DFT results

ZnInGaO4 in R3m, Ir on In's site / DD-RSH-CAM / distance from the Ir atom to its nearest neighbour, O (charge 0) 2.08 Å / displacement of the Ir atom from the lattice site (charge 0) 0.00 Å